Calculated properties

harmonic transition-state theory on RPBE//rev-vdW-DF2 predicts that CH3OH* → CH2OH* + H* on the Ni/Si-terminated NiSi(010) surface (lattice parameters b < a < c) has a log10 of the forward rate constant in s⁻¹ (200 °C) of -2.1, a log10 of the forward rate constant in s⁻¹ (300 °C) of 0.3, a log10 of the forward rate constant in s⁻¹ (400 °C) of 2.1, a log10 of the backward rate constant in s⁻¹ (300 °C, per site at unit coverages) of -1.0 and a log10 of the reaction probability per collision from the gas (300 °C) of -14.3.

harmonic transition-state theory on RPBE//rev-vdW-DF2 gives Al(N(CH3)2)Cl* → Al(N(CH3)2)* + Cl* on the Al/Co-terminated CoAl(110) surface a log10 of the forward rate constant in s⁻¹ (200 °C) of 9.3, a log10 of the forward rate constant in s⁻¹ (300 °C) of 10.0, a log10 of the forward rate constant in s⁻¹ (400 °C) of 10.5 and a log10 of the backward rate constant in s⁻¹ (300 °C, per site at unit coverages) of 8.7.

harmonic transition-state theory on rev-vdW-DF2 gives the reaction CH2NH2* → CH2* + NH2* on Ni(111) (remark: this method missed its lab check on barriers) a log10 of the forward rate constant in s⁻¹ (200 °C) of 2.8, a log10 of the forward rate constant in s⁻¹ (300 °C) of 4.6, a log10 of the forward rate constant in s⁻¹ (400 °C) of 5.9 and a log10 of the backward rate constant in s⁻¹ (300 °C, per site at unit coverages) of 2.4.

harmonic transition-state theory on rev-vdW-DF2 gives CC(O)O* → CO2* + C* on Ru(0001) (remark: this method missed its lab check on barriers) a log10 of the forward rate constant in s⁻¹ (200 °C) of 8.6, a log10 of the forward rate constant in s⁻¹ (300 °C) of 9.5, a log10 of the forward rate constant in s⁻¹ (400 °C) of 10.1 and a log10 of the backward rate constant in s⁻¹ (300 °C, per site at unit coverages) of 6.4.

harmonic transition-state theory on optB88-vdW//rev-vdW-DF2 gives the reaction Co(EtCp)* → Co(cyclo[C(CHCH3)CHCHCHCH])* + H* on Si-terminated CoSi2(111) (remark: the same calculation in rev-vdW-DF2 missed its lab check on barriers) a log10 of the forward rate constant in s⁻¹ (200 °C) of 3.3, a log10 of the forward rate constant in s⁻¹ (300 °C) of 5.0, a log10 of the forward rate constant in s⁻¹ (400 °C) of 6.3 and a log10 of the backward rate constant in s⁻¹ (300 °C, per site at unit coverages) of 6.3.

harmonic transition-state theory on rev-vdW-DF2 gives the reaction MoO(acac)2(OH)* → MoO2(acac)2* + H* on Mo(110) (acac: acetylacetonate) (remark: this method missed its lab check on barriers; the program warned about an electronic state) a log10 of the forward rate constant in s⁻¹ (200 °C) of 1.2, a log10 of the forward rate constant in s⁻¹ (300 °C) of 3.3 and a log10 of the forward rate constant in s⁻¹ (400 °C) of 4.8.

harmonic transition-state theory on rev-vdW-DF2 gives the reaction Ni(CO)4* → Ni(CO)3* + CO* on Al/Ni-terminated NiAl(110) precovered with 4.3 CO per nm² (slab cell with a surface area of 0.94 nm²) (remark: this method missed its lab check on clean surfaces' barriers; an adsorbed state may be short-lived; it may split as it lands; may be too fast, as any rise to the separated fragments isn't counted) a log10 of the forward rate constant in s⁻¹ (200 °C) of 11.6, a log10 of the forward rate constant in s⁻¹ (300 °C) of 11.9 and a log10 of the forward rate constant in s⁻¹ (400 °C) of 12.0.

harmonic transition-state theory on r2SCAN+rVV10//rev-vdW-DF2 gives *CH3CH(CH3)NC(CH3)NC(CH3)2O → *CH3CH(CH3)NC(CH3)NC(CH3)CH3 + *O over Cu(111) (remark: the same calculation in rev-vdW-DF2 missed its lab check on barriers) a log10 of the forward rate constant in s⁻¹ (200 °C) of 2.7, a log10 of the forward rate constant in s⁻¹ (300 °C) of 4.5, a log10 of the forward rate constant in s⁻¹ (400 °C) of 5.8 and a log10 of the backward rate constant in s⁻¹ (300 °C, per site at unit coverages) of 11.4.

harmonic transition-state theory on RPBE//rev-vdW-DF2 gives the SiI3CH3(a) → SiI2CH3(a) + I(a) step on the C49-TiSi2(021) slab terminated by Si (bulk cell with a < c < b) (remark: the reactant is unbound in this method, so this means little) a log10 of the forward rate constant in s⁻¹ (200 °C) of 9.4, a log10 of the forward rate constant in s⁻¹ (300 °C) of 10.0 and a log10 of the forward rate constant in s⁻¹ (400 °C) of 10.3.

harmonic transition-state theory on rev-vdW-DF2 predicts that the reaction Ti(CH3)(Cp)* → Ti(Cp)* + CH3* on N/Ti-terminated TiN(100) (remark: this method missed its lab check on barriers; the saddle has no imaginary mode on a rigid slab) has a log10 of the forward rate constant in s⁻¹ (200 °C) of -0.2, a log10 of the forward rate constant in s⁻¹ (300 °C) of 2.2, a log10 of the forward rate constant in s⁻¹ (400 °C) of 3.8 and a log10 of the backward rate constant in s⁻¹ (300 °C, per site at unit coverages) of 11.5.

harmonic transition-state theory on r2SCAN+rVV10//rev-vdW-DF2 gives the formation of ring-opened BBB* from cyclo[BBB]* on rhodium (111) (remark: the same calculation in rev-vdW-DF2 missed its lab check on barriers; the saddle has no imaginary mode on a rigid slab; the slab's lower magnetic state isn't used) a log10 of the forward rate constant in s⁻¹ (200 °C) of 12.8, a log10 of the forward rate constant in s⁻¹ (300 °C) of 12.8, a log10 of the forward rate constant in s⁻¹ (400 °C) of 12.8 and a log10 of the backward rate constant in s⁻¹ (300 °C) of 4.3.

harmonic transition-state theory on RPBE//rev-vdW-DF2 gives the surface reaction SiHBr(a) → SiBr(a) + H(a) on the Si termination of TiSi(210) (unit cell axes b < c < a) a log10 of the forward rate constant in s⁻¹ (200 °C) of 9.1, a log10 of the forward rate constant in s⁻¹ (300 °C) of 9.9, a log10 of the forward rate constant in s⁻¹ (400 °C) of 10.4 and a log10 of the backward rate constant in s⁻¹ (300 °C, per site at unit coverages) of 11.5.

harmonic transition-state theory on rev-vdW-DF2 gives the surface reaction NiCl2* + Si* → NiCl* + SiCl* on the Si-terminated NiSi2(111) surface (remark: this method missed its lab check on barriers; the path may rise further; the barrier may be too low, as DFT didn't follow the whole path; a lower minimum lies just before the saddle; only an estimate, as no saddle converged) a log10 of the forward rate constant in s⁻¹ (200 °C, per site at unit coverages) of 10.7, a log10 of the forward rate constant in s⁻¹ (300 °C, per site at unit coverages) of 11.0 and a log10 of the forward rate constant in s⁻¹ (400 °C, per site at unit coverages) of 11.2.

harmonic transition-state theory on RPBE//rev-vdW-DF2 gives *CH3CH2CH3 → *CH3CH2CH2 + *H over Ir(211) (remark: the reactant is unbound in this method, so this means little) a log10 of the forward rate constant in s⁻¹ (200 °C) of 8.5, a log10 of the forward rate constant in s⁻¹ (300 °C) of 9.1 and a log10 of the forward rate constant in s⁻¹ (400 °C) of 9.6.

harmonic transition-state theory on rev-vdW-DF2 gives H–I bond scission of HI* to H* + I* over the Co/Si termination of CoSi(100) (remark: this method missed its lab check on barriers; the saddle is mainly another motion than the bond's breaking) a log10 of the forward rate constant in s⁻¹ (200 °C) of 11.8, a log10 of the forward rate constant in s⁻¹ (300 °C) of 11.8, a log10 of the forward rate constant in s⁻¹ (400 °C) of 11.8, a log10 of the backward rate constant in s⁻¹ (300 °C, per site at unit coverages) of 3.4 and a log10 of the reaction probability per collision from the gas (300 °C) of 0.0.

harmonic transition-state theory on rev-vdW-DF2 gives the reaction AlH2(Cp)* → AlH2* + (Cp)* on Al/Sc-terminated Al3Sc(111) (remark: this method missed its lab check on barriers) a log10 of the forward rate constant in s⁻¹ (200 °C) of 11.5, a log10 of the forward rate constant in s⁻¹ (300 °C) of 11.8, a log10 of the forward rate constant in s⁻¹ (400 °C) of 11.9, a log10 of the backward rate constant in s⁻¹ (300 °C, per site at unit coverages) of 3.3 and a log10 of the reaction probability per collision from the gas (300 °C) of 0.0.

harmonic transition-state theory on RPBE//rev-vdW-DF2 gives HfCl3(ads) → HfCl2(ads) + Cl(ads) on HfN(100) with mixed Hf/N termination (remark: the program warned about an electronic state) a log10 of the forward rate constant in s⁻¹ (200 °C) of 8.5, a log10 of the forward rate constant in s⁻¹ (300 °C) of 9.2, a log10 of the forward rate constant in s⁻¹ (400 °C) of 9.7 and a log10 of the backward rate constant in s⁻¹ (300 °C, per site at unit coverages) of 6.3.

harmonic transition-state theory on rev-vdW-DF2 predicts that scission of CO2* into CO* and O* on the (100) face of the δ phase of Ni2Si terminated by Ni (axes b < a < c) (remark: this method missed its lab check on barriers) has a log10 of the forward rate constant in s⁻¹ (200 °C) of 7.6, a log10 of the forward rate constant in s⁻¹ (300 °C) of 8.6, a log10 of the forward rate constant in s⁻¹ (400 °C) of 9.2, a log10 of the backward rate constant in s⁻¹ (300 °C, per site at unit coverages) of -0.3 and a log10 of the reaction probability per collision from the gas (300 °C) of -3.8.

harmonic transition-state theory on optB88-vdW//rev-vdW-DF2 predicts that the surface step Ta(CH3O)* + H* → Ta* + CH3OH* over Al-terminated Al3Ta(110) (remark: the same calculation in rev-vdW-DF2 missed its lab check on barriers; only an estimate, as no saddle converged) has a log10 of the forward rate constant in s⁻¹ (200 °C, per site at unit coverages) of -8.9, a log10 of the forward rate constant in s⁻¹ (300 °C, per site at unit coverages) of -5.1, a log10 of the forward rate constant in s⁻¹ (400 °C, per site at unit coverages) of -2.5 and a log10 of the backward rate constant in s⁻¹ (300 °C, per site at unit coverages) of 9.1.

harmonic transition-state theory on r2SCAN+rVV10//rev-vdW-DF2 gives the decomposition TiI4* → TiI3* + I* over Al-terminated γ-TiAl(110) (remark: the same calculation in rev-vdW-DF2 missed its lab check on barriers; the energy of spin polarization is rev-vdW-DF2's; an adsorbed state has a lower form, perhaps behind a barrier; DFT didn't follow the whole path; the slab's lower magnetic state isn't used) a log10 of the forward rate constant in s⁻¹ (200 °C) of 10.7, a log10 of the forward rate constant in s⁻¹ (300 °C) of 10.9 and a log10 of the forward rate constant in s⁻¹ (400 °C) of 11.1.

harmonic transition-state theory on r2SCAN+rVV10//rev-vdW-DF2 gives the reaction MoOCl4* + H* → MoOCl3* + HCl* on Si-terminated tetragonal MoSi2(112) (remark: the same calculation in rev-vdW-DF2 missed its lab check on barriers; the surface itself rearranges; further bonds break past the saddle) a log10 of the forward rate constant in s⁻¹ (200 °C, per site at unit coverages) of -8.6, a log10 of the forward rate constant in s⁻¹ (300 °C, per site at unit coverages) of -4.7, a log10 of the forward rate constant in s⁻¹ (400 °C, per site at unit coverages) of -1.9 and a log10 of the backward rate constant in s⁻¹ (300 °C, per site at unit coverages) of -1.9.

harmonic transition-state theory on RPBE//rev-vdW-DF2 gives AlH3Cl* → AlH2Cl* + H* on the Al-terminated θ-CuAl2(001) surface a log10 of the forward rate constant in s⁻¹ (200 °C) of 9.0, a log10 of the forward rate constant in s⁻¹ (300 °C) of 9.9, a log10 of the forward rate constant in s⁻¹ (400 °C) of 10.5 and a log10 of the backward rate constant in s⁻¹ (300 °C, per site at unit coverages) of 10.0.

harmonic transition-state theory on r2SCAN+rVV10//rev-vdW-DF2 gives the reaction Pt(MeCp)(CH3)3* → Pt(cyclo[C(CH2)CHCHCHCH])(CH3)3* + H* on Si-terminated PtSi(011) (axes b < a < c) (remark: the same calculation in rev-vdW-DF2 missed its lab check on barriers) a log10 of the forward rate constant in s⁻¹ (200 °C) of 5.6, a log10 of the forward rate constant in s⁻¹ (300 °C) of 6.8, a log10 of the forward rate constant in s⁻¹ (400 °C) of 7.7 and a log10 of the reaction probability per collision from the gas (300 °C) of -0.9.

harmonic transition-state theory on RPBE//rev-vdW-DF2 predicts that the reaction HI* → H* + I* on Mo/N-terminated β-Mo2N(001) has a log10 of the forward rate constant in s⁻¹ (200 °C) of 10.8, a log10 of the forward rate constant in s⁻¹ (300 °C) of 11.1, a log10 of the forward rate constant in s⁻¹ (400 °C) of 11.4, a log10 of the backward rate constant in s⁻¹ (300 °C, per site at unit coverages) of -7.5 and a log10 of the reaction probability per collision from the gas (300 °C) of -2.5.